Calculated properties

r²SCAN gives the (110) surface of CuInSeS (Cc) a surface energy per unit area of 0.46 J m-2. GGA-PBEsol gives the (31$\bar{1}$) Ta$_2$Cr$_2$C$_3$ surface (C2/m, #12) (without spin polarization) a surface energy per unit area of 2.23 J m-2. r2SCAN+rVV10 gives the (110) ordered Mg$_{0.5}$Hg$_{0.25}$Zn$_{0.25}$Se surface (I$\bar{4}$2m, #121) a surface energy per unit area of 0.52 J m-2. r²SCAN predicts that the (100) V$_6$CoNi surface (Pm$\bar{3}$, #200) (without spin polarization) has a surface energy per unit area of 3.09 J m-2.